r2SCAN predicts that Be₅Se₂Te₃ [I4̄m2] has an average volume per atom of 20.4 Å3/atom.